Simulation summary

r²SCAN+rVV10 run on InF₃(011̄2), reaction InH2* + F* → In vacancy + InH2F(g) at a top In atom (originally bonded to 6 F), in-plane supercell area: 1.17 nm2 (remark: not checked against measurements; a state may be metastable) finished: desorption energy of the etching product = 3.32 eV
transition-state theory on r²SCAN-D4//PBE0-D3(BJ) run on the gas-phase reaction SnMe3(vinyl) → SnHMe3 + C2H2 (remark: not checked against measurements) finished: base-10 logarithm of the high-pressure limiting rate constant (in s⁻¹) at 200 °C = -20.4, base-10 logarithm of the high-pressure limiting rate constant (in s⁻¹) at 300 °C = -14.4, base-10 logarithm of the high-pressure limiting rate constant (in s⁻¹) at 400 °C = -10.2
transition-state theory on HSE06-D3(BJ)//r²SCAN+rVV10 with a CCSD(T) cluster correction run on otherwise H-terminated Si(110), reaction GeH4(g) → GeH3* + H* (dissociative adsorption) at two bonded surface atoms (bare Ge and bare Ge), 1.25 nm² simulation cell (remark: r2SCAN+rVV10 missed its lab check on barriers) finished: log rate (base 10, s⁻¹ per free site) with the gas at 1 Torr as the initial state, at 400 °C = -1.4, log rate (base 10, s⁻¹ per free site) with the gas at 1 Torr as the initial state, at 600 °C = -0.3, log rate (base 10, s⁻¹ per free site) with the gas at 1 Torr as the initial state, at 800 °C = 0.4, log rate (base 10, s⁻¹ per free site) with the gas at 1 Torr as the initial state, at 1000 °C = 0.9, log10 k (s⁻¹) for barrier crossing from the adsorbed state, 400 °C = 5.8, log10 k (s⁻¹) for barrier crossing from the adsorbed state, 600 °C = 7.2
CCSD(T)//ωB97X-D3(BJ) run on gas-phase dissociation GeH3Me → GeH2Me + H (remark: not checked against measurements) finished: dissociation energy at 0 K = 3.63 eV
r²SCAN run on amorphous InGaZnO₄, O atom (bonded to 2 In and 2 Ga; 2.79 Å from the defect) at an O vacancy (charge +2; the missing O was bonded to 1 In, 1 Ga and 1 Zn; nearest metals Ga at 2.3 Å, In at 2.5 Å, Zn at 2.7 Å, Ga at 2.7 Å and Ga at 3.2 Å) (remark: such values missed their lab check; a learned potential made the glass) finished: oxygen-17 quadrupolar coupling C_Q = -3.40 MHz, quadrupolar asymmetry = 0.69
DD-PBE0 on HSE06 geometries run on beta-Si3N4 in P63/m, Al on Si's site next to interstitial O, charge +1, spin 1, about C1 symmetry, nucleus: Si with 4 N at 1.71 to 1.77 Å, 1.77 Å from the atom with the most spin finished: Voronoi spin population of the atom = 0.001 electrons
PBE0-D3(BJ) run on the gas-phase reaction [ZnCl(OtBu)]2 → 2 ZnCl(OtBu) (remark: not checked against measurements) finished: 298 K dissociation enthalpy = 193.1 kJ mol⁻¹, entropy of reaction at 298 K and 1 bar = 184 J/(mol K)
transition-state theory on r²SCAN+rVV10 run on amorphous SiO2 with 4.1 OH per nm², (tert-butyl)phosphine adsorbed, 1.45 nm² cell, gas at 10 Pa (remark: not checked against measurements; one patch of a glass that a learned potential made; the slab has a lower form) finished: lg θeq for molecular adsorption at 250 °C, with no reactions considered = -5.3